DFT results

Formula; Space group; System; Method; Remark; Result; experiment
ferroelectric LiO3Ta; R3c, rhombohedral; -; HSE; -; calculated band gap 5.43 eV; band gap = 4.7 eV
pyrite-type OsS2; -; -; r²SCAN; -; net moment 0.00 μB/atom; -
RhSr2; Fm-3m, cubic; (211) facet; r²SCAN; -; work function 2.49 eV; -
Gd3Os; Pnma, orthorhombic; -; r²SCAN; the magnetic order is undecided; net moment 0.00 μB/atom; -
Al3RuZr2; P63/mmc, hexagonal; -; r²SCAN; -; "density 5.90 g/cm³; energy above competing phases 3 meV/atom; cohesive energy 5.43 eV/atom; states at Fermi level 0.58 per eV per atom"; -
FeLiO2; Pna21, orthorhombic; -; derived from the RPA on the spins' coupling (on r2SCAN+U's orbitals); -; lead of the best antiparallel order over parallel spins by the RPA 263 meV per magnetic atom; -
MnFe; Pmma; -; r²SCAN; -; "largest atomic moment 3.62 μB; magnetisation 0.00 T; size of the spin polarisation at Fermi level 0.00 %"; -
FeLi2O8W2; P-1, triclinic; -; r2SCAN+U; -; "largest atomic moment 3.42 μB; magnetisation 0.00 T; lead of parallel spins over the best other order -2 meV per magnetic atom"; -
α-FeSO3·3H2O; -; -; r2SCAN+U+rVV10; -; "largest atomic moment 3.46 μB; magnetisation 0.00 T; lead of parallel spins over the best other order -1.1 meV per magnetic atom"; -
As2OSr4; I4/mmm, tetragonal; -; r²SCAN; -; bulk modulus 51 GPa; -
Ta2V3B6; Cmmm; (081) surface; r²SCAN; -; surface energy 3.28 J/m2; -
N2PbSc3; P63/mmc, hexagonal; (10-11) facet; r2SCAN+rVV10; -; surface energy 1.63 J/m2; -
Ba2LaO6Re; Fm-3m, cubic; -; r²SCAN; the magnetic order is undecided; net moment 0.20 μB/atom; -
B4Fe2Mn; Immm, orthorhombic; -; GGA-PBEsol; -; volume 7.5 Å³/atom; -
AlGaO3; R32, rhombohedral; -; r²SCAN; -; net moment 0.00 μB/atom; -
MnRu3Ti4; P4/mmm, tetragonal; spin-unpolarized; r²SCAN; -; "shear modulus 103 GPa; Young's modulus 268 GPa"; -
alpha-N2SZr2; -; -; r²SCAN; -; energy of formation -1.97 eV/atom; -
Al2O7Si2; C2/c, monoclinic; -; DD-RSH-CAM; -; calculated band gap 9.70 eV; -
RhY3; Pnma, orthorhombic; -; r²SCAN; -; "largest atomic moment 0.05 μB; magnetisation 0.06 T; size of the spin polarisation at Fermi level 5 %; lead of parallel spins over the best other order 8 meV per magnetic atom"; -
MgNTi3; Pm-3m, cubic; -; r2SCAN+DMFT at 600 K with a fixed double counting, paramagnetic; -; "paramagnet's gap by DMFT 0.0 eV; mass enhancement by DMFT 1.20; largest instantaneous local moment along one axis by DMFT 1.62 μB; paramagnet's largest lasting local moment along one axis by DMFT 0.10 μB"; -
corundum-type In2O3; R-3c; -; HSE; -; "calculated least direct gap 2.78 eV; density 7.27 g/cm³; energy above competing phases 26 meV/atom"; "density = 7.3115 g/cm³ (α, corundum); In2O3 (cubic, Ia-3): band gap = 2.8 eV"
carobbiite (FK); -; -; r²SCAN; -; "density 2.57 g/cm³; energy above competing phases -549 meV/atom; cohesive energy 3.79 eV/atom"; density = 2.48 g/cm³ (NaCl type, 293 K), cohesive energy = 175.8 kcal/mol (experimental atomization energy per formula unit)
beta-CdP2; P43212, tetragonal; -; r²SCAN; -; "density 4.13 g/cm³; energy above competing phases -46 meV/atom; cohesive energy 2.82 eV/atom"; CdP2 (tetragonal): density = 4.19 g/cm³
α-CoV2O6; C2/m; -; r2SCAN+U; -; energy of formation -2.12 eV/atom; -